r2SCAN+rVV10 gives the MgCd2Te2S(3 1 0) surface (space group Cmc2_1, orthorhombic) a surface energy of 0.41 J/m². r²SCAN predicts that ordered Mg0.25Zn0.75O (space group Pmn2_1, orthorhombic) has a formation energy of -1.95 eV per atom. r²SCAN gives ordered In0.25Al0.75As (space group P-43m, cubic) a volume of 24.1 Å³ per atom. r²SCAN gives zircon-type ErAsO4 a shear modulus of 65 GPa and a Young's modulus of 170 GPa. r2SCAN+rVV10 gives YZnSn (space group P6_3/mmc, hexagonal) an elongation of the equilibrium shape of 1, a flatness of the equilibrium shape of 1.101, a mean surface energy of the equilibrium shape of 1.27 J/m², a formation energy of a 5 nm particle of -0.475 eV per atom and a sphericity of the equilibrium shape of 0.94. r2SCAN+rVV10 gives orthorhombic SrZrO3 (space group Pnma, orthorhombic) (nonmagnetic calculation) a theoretical least direct gap of 4.33 eV. r2SCAN+rVV10 gives YCrB4 (space group Pbam) an elongation of the equilibrium shape of 1.03, a flatness of the equilibrium shape of 1.02, a share of the equilibrium shape on its main form of face of 30 %, a mean surface energy of the equilibrium shape of 2.974 J/m², a formation energy of a 5 nm particle of -0.488 eV per atom and a sphericity of the equilibrium shape of 0.95. HSE06 predicts that Na2Pb3Br8 (space group C2/m, monoclinic) has a theoretical band gap of 3.81 eV.